Simulation summary

According to PET-MAD-S 1.6 (machine-learned potential), tetragonal RhPd2In3 intermetallic in P4/mmm has a Hill-averaged shear modulus GH of 31.82 GPa, a VRH-averaged elastic modulus E of 87.77 GPa, a C11 of 139.9 GPa, a C12 of 108.9 GPa, a C13 of 115.1 GPa and a C33 of 131.7 GPa.

At the LDA level, rhombohedral calcium hexafluoroplumbate (CaPbF6) in R-3 (remark: doubtful: it relaxed to a cell whose proportions differ from the given one's by over 8%) shows an average volume per atom of 14.6 Å3/atom.